DFT results

According to DFT-HSE06, Hg3Zn3Te2SSe3 (P31m) has a calculated band-gap energy of 0.6 eV.